Simulation summary

* Ti0.75Sc0.25B2 (P6/mmm), random alloy: DFT (r2SCAN) mixing energy per atom (ΔE_mix) 8.5 meV per atom, interaction parameter Ω 0.136 eV per shared site, crystal density 4.29 g/cm^3, excess volume relative to Vegard's law -0.2 %